{"formula": "5-coordinated surface site of ScF3 (100)", "case": "reaction Sc(en)* + 3 F* → Sc vacancy + ScF3(en)(g) (en = ethylenediamine) at a top Sc atom (originally bonded to 5 F), periodic surface cell, 1.62 nm² in area", "xc": "RPBE//r2SCAN+rVV10", "remark": "not checked against measurements; includes a rearrangement of the surface; the vacancy's form may be peculiar to r2SCAN+rVV10", "energy cost of releasing the etch product from the surface into the gas phase [eV]": 4.19}
{"formula": "six-coordinated surface site of GaF3(01-12)", "case": "reaction Ga(NMe2)2* + F* → Ga vacancy + GaF(NMe2)2(g) at a top Ga atom (originally bonded to 6 F), periodic surface cell, 2.01 nm² in area", "xc": "HSE06-D3(BJ)//r2SCAN+rVV10", "remark": "not checked against measurements; a state may be metastable", "energy cost of releasing the etch product from the surface into the gas phase [eV]": 4.13}
{"formula": "surface-fluorinated monoclinic HfO2(-111) (F coverage: 18.3 atoms/nm²)", "case": "reaction Hf(CF3COO)2* + 2 F* → Hf vacancy + HfF2(CF3COO)2(g) at a top Hf atom (originally bonded to 6 F; already out on the surface, 6.3 Å from its lattice site), rebuilt surface structure, A_cell = 1.31 nm²", "xc": "rev-vdW-DF2//r2SCAN+rVV10", "remark": "not checked against measurements; the surface has many rebuilt forms, and lower ones may exist; the surface is metastable, as it has a lower form", "energy cost of releasing the etch product from the surface into the gas phase [eV]": 2.93}
{"formula": "CoCl2(10-14) + 1 CoCl2 unit", "case": "reaction Co(OCH3)2* → Co(OCH3)2(g) at the added Co atom (originally bonded to 4 Cl), periodic surface cell, 1.49 nm² in area", "xc": "RPBE//r2SCAN+rVV10", "remark": "not checked against measurements; its electronic state is in doubt", "energy cost of releasing the etch product from the surface into the gas phase [eV]": 0.60}
{"formula": "fluorinated rutile SnO2(110), with 9.3 F per nm²", "case": "reaction Sn(THF)* + 4 F* → Sn vacancy + SnF4(THF)(g) at a top Sn atom (originally bonded to 5 O and 1 F), 1.29 nm² cell", "xc": "HSE06-D3(BJ)//r2SCAN+rVV10", "remark": "not checked against measurements; a state may be metastable; sensitive to the slab's thickness", "energy cost of releasing the etch product from the surface into the gas phase [eV]": 3.79}
{"formula": "BaF2 (111)", "case": "reaction BaCl* + F* → Ba vacancy + BaFCl(g) at a top Ba atom (originally bonded to 7 F), periodic surface cell, 1.48 nm² in area", "xc": "ωB97M-V//r2SCAN+rVV10", "remark": "not checked against measurements", "energy cost of releasing the etch product from the surface into the gas phase [eV]": 6.19}